First-principles data

crystal, system, theory, remark, result
Ru(0001)-(2×2) with 0.25 ML of O in hcp sites, "surface Ru atom (bonded to 9 Ru, and to Cl of the adsorbate; 1.2 Å below the adsorbate-free surface's top heavy atom; one of 3 alike) beside reacted Si(nPr)Cl3 (split into C3H7ClSi (on O and Ru) and 2 × Cl (on Ru)), coverage 0.99 per nm²", r2SCAN ΔSCF on r2SCAN+rVV10 geometries, "its lab check passed, but had no case like this; other products may be lower", Fermi-referenced Ru 3d5/2 XPS binding energy calibrated to a single measured peak 279.69 eV; ruthenium 3d5/2 core-electron binding energy shift (ΔCEBE) from the same level in the substrate -0.30 eV; initial-state term of ΔE_B(Ru 3d5/2) relative to the substrate line -0.24 eV; relaxation contribution to the Ru 3d5/2 chemical shift with respect to the substrate peak -0.06 eV
clean (110)-oriented RuAl surface, "surface Ru atom (bonded to 6 Al and 4 Ru, and to N of the adsorbate; 0.1 Å above the adsorbate-free surface's top heavy atom) beside reacted NO (split into N (on Al and Ru) and O (on Al and Ru)), coverage 1.00 per nm²", PBEsol ΔSCF on r2SCAN+rVV10 geometries, "its lab check passed, but had no case like this; its calibration, in a metal, may not carry over; other products may be lower", Fermi-referenced Ru 3d5/2 XPS binding energy calibrated to a single measured peak 279.45 eV